Al3GaO6 (Cm, monoclinic) by DFT (PBE) (remark: doubtful: it includes the strain energy of another functional's geometry) → formation energy referenced to the C2/m phases of Ga2O3 and Al2O3 2.056 meV atom⁻¹
S4TaW (P-6m2, hexagonal) by vdW-DF-C09 → formation energy per atom -1.17 eV atom⁻¹
MgSnN2 (magnesium tin nitride) (P3m1, trigonal) by PET-OMAD-S (machine-learned potential) → min. optical phonon freq. at Γ (imag. as negative) 128.5 cm-1
LaFe4Sb12 (Im-3), Co substituting for Fe, 12.5% Co by DFT (PBEsol) (remark: doubtful) → electronic density of states near the Fermi level (within about 0.4 eV) 0.242 states/eV per atom, spin polarisation near the Fermi level -7.54 %
C2LiMo(11-20) (R-3m, rhombohedral), 7.7 Å film by DFT (PBEsol) → workfunction 4.79 eV
AsCNb2 MAX phase, B incorporated on the C sublattice (B_{C}), 25% B by WC → electronic density of states near the Fermi level (within about 0.4 eV) 0.320 states/eV per atom
NbSi4TaTi2 (Pmmm, orthorhombic), Ge incorporated on the Si sublattice (Ge_{Si}) (site 2 of 2), 1 in 16 by optB88-vdW → electronic density of states near the Fermi level (within about 0.4 eV) 0.508 states/eV per atom
La2OSSe (Pmn21, orthorhombic) by vdW-DF-cx (remark: doubtful: it includes the strain energy of another functional's geometry) → formation energy referenced to the Pnma phases of La2OS2 and La2OSe2 -5.044 meV atom⁻¹